First-principles data

| Crystal | Case | Theory | Remark | Bader effective charge of nitrogen in the ground state [e] | Final-state partial charge on N from Bader analysis, including the charge of the core hole [e] | Core-hole-induced increase in the adsorbate's Bader electron count (overestimates CT) |
|---|---|---|---|---|---|---|
| α-quartz SiO₂(0001) with a geminal silanol surface concentration of 9.7 × 10¹⁴ cm⁻² | N atom (in C8H26N4Sn; bonded to H, 2 C and Sn) of reacted Sn(NMe2)4 (turned into C8H26N4Sn (with H2 from the slab, on O)), coverage 0.70 per nm² | r²SCAN on r²SCAN+rVV10 geometries | other products may be lower | -1.20 | -1.21 | 0.10 |